KNbO3(001) thin-film capacitor (polar tetragonal P4mm phase) with Ru-terminated RuAl(001) electrodes at zero bias (short circuit), 16 cation planes thick, ending in NbO2 below and KO above, CsCl-type RuAl strained to fit the film, abrupt single-domain model, polarized away from the top interface, planes counted from the interface that the polarization points away from
functional: r²SCAN+rVV10
remark: not checked against measurements; the electrode is strained by up to 5.8%
LDOS at EF (cation plane 13): 0.0016 per eV per cation
LDOS at EF (cation plane 14): 0.13 per eV per cation
LDOS at EF (cation plane 15): 0.0090 per eV per cation
LDOS at EF (cation plane 16): 0.14 per eV per cation

zinc-blende AlAs in F-43m, Be on Al's site next to a vacancy of As, charge 0, C3v symmetry
functional: HSE06 at r²SCAN's lattice
average Be–As bond length (3 bonds of the defect Be, 64-site supercell, single k-point): 2.215 Å

the reaction AlI3* → AlI2* + I* on Al/Rh-terminated RhAl(110) precovered with 5.9 Cl per nm², 1.01 nm² cell
functional: harmonic transition-state theory on RPBE//rev-vdW-DF2
remark: an adsorbate has partly split; a ligand has nearly left the adsorbed molecule; the saddle has no imaginary mode on a rigid slab; may be too fast, as any rise to the separated fragments isn't counted
log10 kf(200 °C) in s⁻¹: 8.4
log10 kf(300 °C) in s⁻¹: 9.1
log10 kf(400 °C) in s⁻¹: 9.6

fluorite calcium difluoride, vacancy on the calcium sublattice, overall spin moment 1 μB when the defect charge is -1, 0 μB when it is -2
functional: HISS
configuration-coordinate difference ΔQ between the q = -1 and q = -2 equilibrium geometries: 5.26 amu^½ Å
maximum atomic displacement between charge states -1 and -2: 0.94 Å